Simulation summary

α-Si3N4, Zn interstitial defect (Zn_i)
functional: HSE06 hybrid DFT
remark: a lower state may be missing; the guest may have taken a host atom's site; the host's gap may be too narrow; this method missed its lab check
charge-state transition level (3-/0) referenced to the VBM: 5.41 eV
charge-state transition level (3-/0) under the CBM: 0.73 eV

monoclinic ZrO2, Rh-on-Zr substitution (Rh_Zr), most stable geometry for each charge state
functional: DD-r2SCAN
remark: not checked against measurements
charge-state transition level (3-/-) referenced to the VBM: 4.50 eV
pressure coefficient of the energy separation from the VBM up to the (-1/-3) level: 23 meV/GPa
pressure coefficient of the depth of the (-1/-3) charge transition level below the conduction band edge: -21 meV/GPa

Ge1 Si3 [#115], I-on-Ge substitution (I_Ge), ordered phase of the alloy
functional: G0W0 from r2SCAN + r2SCAN relaxation energies
remark: not converged with the cell's size; not checked against measurements
charge-state transition level (0/+) referenced to the VBM: 0.84 eV

an extra Ru atom in amorphous LaAlO3, mean over cells' lowest sites
functional: r2SCAN+rVV10 on r2SCAN geometries
remark: not checked against measurements; a learned potential made the glass
charge-state transition level (3+/4+) referenced to the VBM: 0.85 eV
charge-state transition level (2+/3+) referenced to the VBM: 1.51 eV
charge-state transition level (+/2+) referenced to the VBM: 2.20 eV
charge-state transition level (0/+) referenced to the VBM: 2.76 eV
charge-state transition level (-/0) referenced to the VBM: 3.18 eV

Ga1 In1 O4 Zn1 [#160], Si-on-In substitution (Si_In)
functional: r2SCAN with HSE06 band edges + a hydrogenic model with r2SCAN's band mass
remark: the host's gap may be too narrow; this method missed its lab check
charge-state transition level (0/+) referenced to the VBM: 3.00 eV
charge-state transition level (0/+) under the CBM: 0.03 eV

trigonal Te [#152], W interstitial defect (W_i)
functional: HSE06 hybrid DFT
remark: an unsure finite-size correction; a lower state may be missing; spin-orbit coupling matters here, and is left out; less sure for a partly filled d or f shell; a charge may not be stable; this method missed its lab check
charge-state transition level (+/3+) referenced to the VBM: 0.13 eV
charge-state transition level (+/3+) under the CBM: 0.59 eV
charge-state transition level (2-/0) referenced to the VBM: 0.72 eV
charge-state transition level (2-/0) under the CBM: 0.00 eV

hexagonal La2O3, Gd-on-La substitution (Gd_La)
functional: r2SCAN with HSE06 band edges
remark: r2SCAN misplaces the host's 4f levels; the carriers may be the host's own; a charge may not be stable; the host's gap may be too narrow; the carriers probably lie mostly on the host's atoms
charge-state transition level (0/2+) referenced to the VBM: 0.78 eV
charge-state transition level (0/2+) under the CBM: 4.51 eV

3C-SiC, B–B complex (B_C–B_Si), most stable geometry for each charge state
functional: HSE06 hybrid DFT
remark: not checked against measurements
charge-state transition level (0/+) referenced to the VBM: 0.04 eV
pressure coefficient of the energy separation from the VBM up to the (+1/0) level: 4 meV/GPa
pressure coefficient of the depth of the (+1/0) charge transition level below the conduction band edge: -6 meV/GPa

HfO2 [Pca21], C on O's site, in its lowest form at each charge
functional: r2SCAN meta-GGA
remark: not checked against measurements
charge-state transition level (2-/-) referenced to the VBM: 2.38 eV
pressure coefficient of the energy separation from the VBM up to the (-1/-2) level: 20 meV/GPa
pressure coefficient of the depth of the (-1/-2) charge transition level below the conduction band edge: -9 meV/GPa

FeSi-type RuSi [#198], As interstitial defect (As_i)
functional: DD-RSH-CAM
remark: an unsure finite-size correction; not converged with the cell's size; a lower state may be missing; spin-orbit coupling matters here, and is left out; a less sure level; the guest may have taken a host atom's site; this method missed its lab check
charge-state transition level (0/+) referenced to the VBM: 0.25 eV
charge-state transition level (0/+) under the CBM: 0.21 eV

Ge-I, Zn interstitial defect (Zn_i), total magnetic moment 1 μB for q = +1 and 0 μB for q = 0
functional: HSE06 hybrid DFT
charge-state transition level (0/+) referenced to the VBM: 0.44 eV
charge-state transition level (0/+) under the CBM: 0.35 eV

in-layer S_int in 2H-WS2 (free-standing monolayer, ε_xx = ε_yy = −2%)
functional: rev-vdW-DF2
remark: the same atoms are lower as another defect; such values missed their lab check
charge-state transition level (+/2+) referenced to the VBM: -0.49 eV
charge-state transition level (+/2+) under the CBM: 2.37 eV
(+2/+1) transition level referenced to vacuum: -6.34 eV
charge-state transition level (0/+) referenced to the VBM: 0.22 eV
charge-state transition level (0/+) under the CBM: 1.66 eV
(+1/0) transition level referenced to vacuum: -5.63 eV

C [Fd-3m], Au on C's site
functional: HSE06 hybrid DFT
remark: spin-orbit coupling matters here, and is left out; less sure for a partly filled d or f shell; the host's gap may be too narrow
charge-state transition level (+/2+) referenced to the VBM: 0.59 eV
charge-state transition level (+/2+) under the CBM: 4.70 eV
charge-state transition level (0/+) referenced to the VBM: 1.67 eV
charge-state transition level (0/+) under the CBM: 3.62 eV
charge-state transition level (-/0) referenced to the VBM: 3.49 eV
charge-state transition level (-/0) under the CBM: 1.81 eV

W adatom defect in free-standing monolayer MoS2 (2H phase)
functional: r2SCAN+rVV10
remark: the same atoms are lower as another defect; such values missed their lab check
charge-state transition level (+/2+) referenced to the VBM: -0.47 eV
charge-state transition level (+/2+) under the CBM: 2.23 eV
(+2/+1) transition level referenced to vacuum: -6.63 eV
charge-state transition level (0/+) referenced to the VBM: 0.54 eV
charge-state transition level (0/+) under the CBM: 1.22 eV
(+1/0) transition level referenced to vacuum: -5.62 eV

freestanding GaSe monolayer with one Se vacancy
functional: HSE06 hybrid DFT
remark: a charge is only barely stable; such values missed their lab check
charge-state transition level (+/2+) referenced to the VBM: 0.09 eV
charge-state transition level (+/2+) under the CBM: 2.76 eV
(+2/+1) transition level referenced to vacuum: -6.22 eV

sphalerite ZnTe, W interstitial defect (W_i)
functional: HSE06 hybrid DFT
remark: a lower state may be missing; spin-orbit coupling matters here, and is left out; less sure for a partly filled d or f shell; a charge may not be stable; this method missed its lab check
charge-state transition level (2+/3+) referenced to the VBM: 0.28 eV
charge-state transition level (2+/3+) under the CBM: 2.04 eV
charge-state transition level (2-/0) referenced to the VBM: 2.19 eV
charge-state transition level (2-/0) under the CBM: 0.13 eV